Computed values

Task: estimate the r²SCAN+rVV10 result for Ag1 Cl4 Cs2 I2 in I4/mmm, No. 139.
Answer: heat of formation -1.24 eV per atom

Q: What does r²SCAN+rVV10 give for platinum(II) iodide in P41212, No. 92?
A: The heat of formation is -0.09 eV per atom.
Measurements on PtI2 (phase not stated) find a formation enthalpy of -16.7 kJ/mol (298 K).

Task: estimate the PBEsol result for Bi4 O5 Se1 in P-1, No. 2.
Answer: heat of formation -1.10 eV per atom

Task: estimate the PBE result for Sb5 V1 Zr3 in P63/mcm, No. 193.
Answer: heat of formation -0.33 eV per atom

Q: What does r2SCAN give for Li3 Mg2 N3 Zn1 in I-4m2, No. 119?
A: The heat of formation is -0.65 eV per atom.

Task: estimate the r²SCAN+rVV10 result for Li1 Mn1 Na1 S2 in P3m1, No. 156.
Answer: heat of formation -1.32 eV per atom

Q: What does r²SCAN+rVV10 give for ZrMn4Ga2Sn in I4/mmm?
A: The heat of formation is -0.14 eV per atom.

Task: estimate the r2SCAN result for Ca2Pt2Ag in Immm.
Answer: heat of formation -0.82 eV per atom

Q: What does r2SCAN give for Cu1 Lu1 Ra1 Se3 in P21/m, No. 11?
A: The heat of formation is -1.73 eV per atom.

Q: What does PBE give for Cs2KMoF6 in Fm-3m?
A: The heat of formation is -2.65 eV per atom.

Task: estimate the HSEsol result for Au3 K1 S2 in P-3m1, No. 164.
Answer: heat of formation -0.45 eV per atom

Q: What does r²SCAN+rVV10 give for ordered Hf0.5Zr0.5Br2 in Pmn21, No. 31?
A: The heat of formation is -1.41 eV per atom.

Task: estimate the r²SCAN+rVV10 result for phosphorus in I41/amd, No. 141.
Answer: heat of formation 0.47 eV per atom
Experimentally, P (red) has a formation enthalpy of -17.6 kJ/mol (298.15 K).

Task: estimate the PBE result for B6 Sc1 Y2 in P6/mmm, No. 191.
Answer: heat of formation -0.64 eV per atom

Q: What does r2SCAN give for Lu2Ru3Cd in P63/mmc?
A: The heat of formation is -0.25 eV per atom.

Task: estimate the r²SCAN+rVV10 result for Tl4BaSnTe4 in R-3m.
Answer: heat of formation -0.65 eV per atom

Task: estimate the PBE result for L12 ZrRh3.
Answer: heat of formation -0.69 eV per atom

Q: What does r2SCAN give for smithsonite (zinc carbonate) in R-3c, No. 167?
A: The heat of formation is -1.57 eV per atom.
As measured, ZnCO3 (R-3c) has a formation enthalpy of -812.5 kJ/mol (smithsonite, 298 K).

Task: estimate the PBE result for B6 Cr1 Sc1 Ti1 in Pmma, No. 51.
Answer: heat of formation -0.81 eV per atom

Q: What does r²SCAN+rVV10 give for Be1 Mg2 Se3 in Cmc21, No. 36?
A: The heat of formation is -1.25 eV per atom.

Task: estimate the r²SCAN+rVV10 result for half-Heusler NaZnAs.
Answer: heat of formation -0.38 eV per atom

Q: What does r²SCANh give for Ba1 Li1 Se4 Ta1 in I222, No. 23?
A: The heat of formation is -1.49 eV per atom.

Q: What does r2SCAN give for Ga1 Mn1 O6 Sr2 in Fm-3m, No. 225?
A: The heat of formation is -2.42 eV per atom.

Q: What does r²SCAN+rVV10 give for H1 La1 Te1 in P-6m2, No. 187?
A: The heat of formation is -1.51 eV per atom.

Q: What does r²SCAN+U give for Fe2AsF3 in I-4m2?
A: The heat of formation is -1.56 eV per atom.

Task: estimate the r2SCAN result for NaW2O6 in P-4m2.
Answer: heat of formation -2.19 eV per atom

Task: estimate the r2SCAN result for Al6 Fe2 Ru1 in C222, No. 21.
Answer: heat of formation -0.36 eV per atom

Task: estimate the r2SCAN result for Cu1 Fe6 H2 In1 in Fm-3m, No. 225.
Answer: heat of formation 0.10 eV per atom

Q: What does r2SCAN give for NiAs-type cobalt arsenide?
A: The heat of formation is -0.17 eV per atom.
In the lab, CoAs (Pnma) shows a formation enthalpy of -40.6 kJ/mol (298.15 K).

Task: estimate the r2SCAN result for F4 Ni1 Zn1 in Cmmm, No. 65.
Answer: heat of formation -2.42 eV per atom

Q: What does r²SCAN+U+rVV10 give for CsFeCl4 in P21/c?
A: The heat of formation is -1.48 eV per atom.

Q: What does r2SCAN give for Mn2CrN4 in Fd-3m?
A: The heat of formation is -0.44 eV per atom.